Computed values

DFT-r2SCAN run on In7AlPSb7 (Pm) finished: electronic density of states near the Fermi level (within about 0.4 eV) = 0.367 states/eV per atom